Calculated properties

the gas-phase reaction MoCl4(PMe3)2 + NH3 → MoCl3(NH2)(PMe3)2 + HCl was studied in PBE0-D3(BJ), where its magnitude of the transition state's imaginary frequency equals 115 cm-1, its N-H distance in the transition state (breaking bond) equals 1.625 Å, its Mo-Cl distance in the transition state (breaking bond) equals 4.210 Å, its Cl-H distance in the transition state (forming bond) equals 1.373 Å and its Mo-N distance in the transition state (forming bond) equals 2.000 Å.

wz-AlN:Zn,Si with 16.7% Zn and 16.7% Si as percentages of all cation sites ((0001) film at -1% biaxial strain, one quasi-random Al32Zn8Si8N48 cell, single domain) was studied in DFT-r2SCAN (remark: not checked against measurements), where its elastic constant C11 equals 403 GPa, its elastic constant C12 equals 149 GPa, its elastic constant C13 equals 107 GPa, its elastic constant C33 equals 412 GPa and its elastic constant C44 equals 108 GPa.

Within rev-vdW-DF2 on r2SCAN+rVV10 geometries, one Ar atom in a-SiC:H (42 at.% H, Si<sub>40</sub>C<sub>44</sub>H<sub>60</sub>) (at one cell's bottleneck, centred 1.6 Å from the nearest atom of the undisturbed glass, closest contact Ar to H 2.02 Å) (remark: not checked against measurements; the glass is a bond-switching model) is found to have a barrier to permeation (highest point of the easiest path through the glass, relative to the free gas) of 1.45 eV and a barrier to diffusion (highest point of the easiest path through the glass, relative to the lowest site) of 1.33 eV.

Within LAK on r2SCAN geometries, SnO2 (P42/mnm) with Cl on 1.04% of the O sites (5.7×10²⁰ cm⁻³) (periodic array of neutral dopants, at the undoped r2SCAN lattice, site symmetry mm2, no spin-orbit coupling) (remark: not checked against measurements; another form is close in energy, and other methods may prefer it) is found to have a Fermi level above the conduction band edge (undoped host with as many electrons in rigid bands) of 0.861 eV and a density of states at the Fermi level (undoped host with as many electrons in rigid bands) of 1.2e+21 per eV per cm³.

An O atom (neighbours Ga at 1.87 Å (which has 4 O), In at 2.04 Å (4 O), In at 2.20 Å (4 O); 2.53 Å from the defect) at an O vacancy (charge 0; the missing O was bonded to 3 In; nearest metals In at 1.8 Å, In at 2.0 Å, In at 2.0 Å, Ga at 3.2 Å and In at 3.6 Å) in amorphous In-Ga mixed oxide with a molar In-to-Ga ratio of 1:1 was studied in r2SCAN with a full core hole (remark: such values missed their lab check; a learned potential made the glass), where its shift of the onset of the O K-edge absorption (relative to the same atom without the defect) equals -0.19 eV and its shift of the centroid of the O K-edge absorption (relative to the same atom without the defect) equals -0.06 eV.

Within HSE06 on r2SCAN geometries, a Zn atom (bonded to 4 O; 3.70 Å from the defect) at interstitial H (charge -1; as a hydroxyl; nearest metals Ga at 2.5 Å, Zn at 2.5 Å, Ga at 2.9 Å, Zn at 2.9 Å and Zn at 3.2 Å) in reduced-density amorphous InGaZnO<sub>4</sub> (ρ = 4.75 g cm⁻³) (remark: such values missed their lab check; a learned potential made the glass; metals trap two of the electrons, and in HSE06 such forms are almost never as stable as charge +1; includes a lasting rearrangement of the glass) is found to have a quadrupole coupling C_Q of ⁶⁷Zn of 37.3 MHz.

The S<sub>O</sub> defect in ordered Hf<sub>0.5</sub>Zr<sub>0.5</sub>O<sub>2</sub> [No. 7] (an ordered alloy, in its lowest form at each charge) was studied in DD-r2SCAN (remark: not checked against measurements), where its transition level above valence band (+2/0) equals 2.23 eV, its pressure coefficient of the transition level's height above the valence band (+2/0) equals -14 meV/GPa and its pressure coefficient of the transition level's depth below the conduction band (+2/0) equals 27 meV/GPa.

The etch step (*Ge)2(*GeH)Si(OH) + HF(g) + H2O(g) → (*Ge)2(*GeH)SiF + H2O(g) + H2O(g) (HF replacing OH, with H2O as the proton's relay) on (100)-oriented Si<sub>0.5</sub>Ge<sub>0.5</sub> with every surface dimer passivated as Si–OH and Ge–H, on alternate sides of the dimer row (at the Si that starts bonded to O at 1.66, Ge at 2.39, Ge at 2.39 and Ge at 2.46 Å, whose 1.66 Å bond breaks, 1.22 nm² cell) was studied in HSE06-D3(BJ)//r2SCAN+rVV10 with a CCSD(T) cluster correction (remark: r2SCAN+rVV10 missed its lab check on barriers; one random arrangement of the alloy; the saddle covers only part of the step), where its activation barrier (from the adsorbed state) equals 0.72 eV, its transition-state energy (relative to the separated reactants) equals -0.37 eV, its reverse barrier (from the adsorbed products) equals 0.72 eV and its overall barrier (largest rise from any state to a later one, desorption included) equals 0.75 eV.

A Hf atom (in C9H24HfN3; bonded to 3 N, and to 2 O of the surface) of the adsorbed product of the step O-H* + Hf(NEtMe)4 → O-Hf(NEtMe)3* + HNEtMe on silanol-terminated SiO<sub>2</sub> (α-cristobalite, (101) face) with 4.9 single ≡Si–OH sites per nm² (coverage 0.61 per nm²) was studied in r2SCAN ΔSCF on r2SCAN+rVV10 geometries (remark: not checked against measurements; the product may have lower forms; less sure for a transition metal in a compound), where its core-level Hf 4f7/2 binding-energy shift (relative to Hf bonded to 4 N in gaseous Hf(NEtMe)4) equals 0.77 eV, its initial-state part of the Hf 4f7/2 shift (relative to Hf bonded to 4 N in gaseous Hf(NEtMe)4) equals 1.18 eV and its final-state (screening) part of the Hf 4f7/2 shift (relative to Hf bonded to 4 N in gaseous Hf(NEtMe)4) equals -0.41 eV.

the gas-phase reaction InCpMe2 → InMe2 + Cp was studied in PBE0-D3(BJ) (remark: not checked against measurements), where its bond dissociation enthalpy at 298 K equals 249.9 kJ/mol and its reaction entropy at 298 K and 1 bar equals 193 J/(mol K).

a freestanding (001)-oriented tetragonal HfO<sub>2</sub> (P42/nmc) thin film with a thickness of 2 cation layers (indexed on a 3.6 × 3.6 × 5.2 Å cell, in-plane lattice relaxed, with areas as cut, bare, held to its symmetry) was studied in r2SCAN+rVV10 (remark: not checked against measurements), where its energy of the crystal that it was cut from relative to the bulk monoclinic (P21/c) phase equals 127.8 meV per cation.

Within r2SCAN-D4//ωB97X-D3(BJ), the gas-phase dissociation B(SiMe3)Cl2 → B(SiMe3)Cl + Cl (remark: not checked against measurements) is found to have a bond dissociation energy at 0 K of 4.99 eV.

Within DFT-r2SCAN, YRh2 [Fd-3m] (r2SCAN structure) is found to have a product ρλ of resistivity and mean free path (constant mean free path) of 16.3 ×10⁻¹⁶ Ω m².

Within r2SCAN+rVV10//rev-vdW-DF2, N adlayer on the Si-terminated t-WSi<sub>2</sub>(112) surface (1.24 nm² cell) (remark: not checked against measurements; the surface itself rearranges; may be far too high, as forms that rebuild the surface were set aside) is found to have a mean formation energy per adsorbate (12.1 per nm², against N2(g)) of -0.82 eV and a mean formation energy per adsorbate (12.9 per nm², against N2(g)) of -0.77 eV.

a Si dangling bond (backed by two C and one N) near the interface of nitrided SiO2 on 4H-SiC(11-20) (0.6 Å into the 4H-SiC from interface 2, total charge +1, reaction: Si-H + H in a bond of the channel → bare Si + H2) was studied in HISS (remark: one path at one site in one model; the bonds that change differ from those named; the same calculation in HSE06 missed its lab check), where its forward barrier equals 1.06 eV, its reverse barrier equals 1.12 eV and its reaction energy (final less initial state) equals -0.07 eV.

Within rev-vdW-DF2, the reaction CH3NH* → CH3* + NH* on Ru(0001) (remark: this method missed its lab check) is found to have an activation barrier from the adsorbed reactant of 1.28 eV.

the gas-phase dissociation AlCl3(C2H4)⁺ (in loosely held pieces) → AlCl3 + C2H4⁺ was studied in ωB97M-V//ωB97X-D3(BJ) (remark: not checked against measurements; DFT may falsely share the charge between the ion's pieces), where its dissociation energy at 0 K equals 0.71 eV.

the gas-phase electron-impact dissociative ionization e + TiCl(OH)<sub>3</sub> → TiCl(OH)<sub>2</sub>⁺ + OH + 2e was studied in PBE0-D3(BJ)//ωB97X-D3(BJ) (remark: not checked against measurements), where its thermochemical threshold energy at 0 K equals 12.27 eV.

Within DFT-r2SCAN, As_Si at the (0001) stacking fault in tantalum disilicide (TaSi<sub>2</sub>) [No. 180] (with a shift of 1/6[2-1-10]) (remark: not checked against measurements) is found to have a segregation energy (on the site nearest the fault plane, negative if bound) of -0.156 eV, a segregation energy (on the lowest site near the fault, negative if bound) of -0.296 eV and a change in the fault energy per 1% of sites (estimated for a dilute random solution) of -6.1 mJ/m².

S on the Si site at the (011) twin boundary in C54 TiSi<sub>2</sub> (substituting for Si 2.0 Å from the boundary plane, one solute atom per 1.13 nm², with a the shortest axis and c the longest) was studied in DFT-r2SCAN (remark: not checked against measurements), where its segregation energy from a substitutional site in bulk TiSi2 (negative if bound) equals 0.05 eV.

the aqueous cleavage of the Si-O bond of Si(OSiH3)3-OSiH3 (a cluster model of SiO2) by water (helped by H3PO4) (3 further explicit waters, etchant at 1 mol/L, direct path with no adduct) was studied in ωB97M-V/C-PCM//B3LYP-D4 (remark: this method missed its lab check), where its Gibbs energy barrier at 25 °C (largest rise from the reactants or any minimum reached first) equals 106.5 kJ/mol and its log10 of the Eyring rate per bond in s⁻¹ (25 °C, 1 mol/L of etchant) equals -5.9.

Within harmonic transition-state theory on RPBE//rev-vdW-DF2, the reaction SiH3SiH2SiH2* → SiH2SiH2* + SiH3* on Ni/Si-terminated NiSi(111) is found to have a log10 of the forward rate constant in s⁻¹ (200 °C) of 4.5, a log10 of the forward rate constant in s⁻¹ (300 °C) of 5.7, a log10 of the forward rate constant in s⁻¹ (400 °C) of 6.6 and a log10 of the backward rate constant in s⁻¹ (300 °C, per site at unit coverages) of -3.2.

Within detailed balance with unit sticking on r2SCAN+rVV10//rev-vdW-DF2, atomic Cl adsorbed on Ru/Si-terminated CsCl-type RuSi(110) (remark: the same calculation in rev-vdW-DF2 missed its lab check on binding energies) is found to have a log10 of the desorption rate constant in s⁻¹ (200 °C) of -18.4, a log10 of the desorption rate constant in s⁻¹ (300 °C) of -12.8 and a log10 of the desorption rate constant in s⁻¹ (400 °C) of -8.8.

polar orthorhombic ZrO<sub>2</sub> (space group 29) with a cation-site Ce fraction of 6.25% ((111) film at +1% biaxial strain, one quasi-random Zr30Ce2O64 cell) was studied in r2SCAN+rVV10, where its effective coordination number of Ce equals 6.7, its mean bond length of Ce equals 2.271 Å, its effective coordination number of Zr equals 6.7, its mean bond length of Zr equals 2.154 Å, its effective coordination number of O equals 3.4 and its mean bond length of O equals 2.159 Å.

Within transition-state theory on rev-vdW-DF2//r2SCAN+rVV10, RuO4 adsorbed on a full inhibitor layer of hexafluoroacetylacetone (enol) (bound by Hhfac + NH2* → C5HO2F6* + NH3; 1.7 per nm²), less one molecule per cell, on amorphous Si3N4 with 4.3 NH2 and 4.3 NH per nm² (1.16 nm² cell) (remark: not checked against measurements; one patch of a glass that a learned potential made; the slab has a lower form; with estimated vibrations) is found to have a Arrhenius activation energy of molecular desorption (250 °C) of 0.52 eV, a log10 of the rate constant of molecular desorption in s⁻¹ (150 °C) of 9.2, a log10 of the rate constant of molecular desorption in s⁻¹ (250 °C) of 10.4 and a log10 of the rate constant of molecular desorption in s⁻¹ (350 °C) of 11.2.

Within ωB97X-D3(BJ), the gas-phase reaction Al(CH3)3 + SiH3NHSiH3 → Al(N(SiH3)2)(CH3)2 + CH4 (second reactant: a molecular model of an imide bridge; surface modeled: silicon nitride) is found to have a reaction entropy at 298 K and 1 bar of -38.6 J/(mol K) and a zero-point contribution to the reaction enthalpy of 3.7 kJ/mol.

Within DFT (LDA), the antipolar o-phase of ZrO<sub>2</sub> with space group P 2_1/b 2_1/c 2_1/a (Pbca) (clamped to the polar phase's (111) plane at +3% biaxial strain, in its own lowest orientation) (remark: not checked against measurements) is found to have a shortest edge of the pseudocubic cell of 5.063 Å, a middle edge of the pseudocubic cell of 5.086 Å and a longest edge of the pseudocubic cell of 5.273 Å.

Within RPBE//rev-vdW-DF2, Si<sub>2</sub>H<sub>6</sub>(ads) → SiH<sub>3</sub>SiH<sub>2</sub>(ads) + H(ads) on Mo(110) at a (CH<sub>3</sub>)<sub>3</sub>CN precoverage of 2.9 nm⁻² (1.75 nm² cell) (remark: the saddle is mainly another motion than the bond's breaking) is found to have an energy of the transition state relative to the gas-phase reactant of 0.99 eV.

Yb-substituted polar orthorhombic Hf<sub>0.5</sub>Zr<sub>0.5</sub>O<sub>2</sub> with Yb on 12.5% of cation sites and 3.12% of the O sites vacant to compensate it (stress-free, one quasi-random Hf14Zr14Yb4O62 cell, uniform polarization reversal with oxygen crossing the cation planes, through Pbcm) was studied in DFT-r2SCAN (remark: the same calculation in r2SCAN+rVV10 missed its lab check; real films switch at far lower fields), where its intrinsic coercive field from the path's steepest slope (forward) equals 24.0 MV/cm and its intrinsic coercive field from the path's steepest slope (backward) equals 29.8 MV/cm.

the gas-phase dissociation YO(OH) → YO + OH was studied in r2SCAN-D4//ωB97X-D3(BJ) (remark: not checked against measurements), where its bond dissociation energy at 0 K equals 4.55 eV.

LaScO<sub>3</sub> perovskite ((001) film at +1% biaxial strain, space group P21/m, pseudocubic axes a ≤ b, single domain at 0 K and fixed strain) was studied in r2SCAN+rVV10 with PBEsol's Born charges and ε∞ (remark: not checked against measurements), where its lowest principal static permittivity equals 28.5, its middle principal static permittivity equals 32.7 and its highest principal static permittivity equals 32.8.

polar orthorhombic (Pca21) Hf0.5Zr0.5O2 with Sn on 18.8% of the cation sites (stress-free, one quasi-random Hf13Zr13Sn6O64 cell, uniform polarization reversal with oxygen crossing the cation planes, through Pbcm) was studied in DFT-PBEsol (remark: the same calculation in r2SCAN+rVV10 missed its lab check; real films switch at far lower fields), where its intrinsic coercive field from the path's steepest slope (forward) equals 15.0 MV/cm and its intrinsic coercive field from the path's steepest slope (backward) equals 15.0 MV/cm.